First-principles data

Crystal, Symmetry, Case, Functional, Result
ScAl2N3, P3m1, with the lattice vectors of GaAl2N3, HSE06, calculated bandgap 4.15 eV
AlBP2, P-4m2, -, PBE+D3(BJ), average volume per atom 15.6 A^3/atom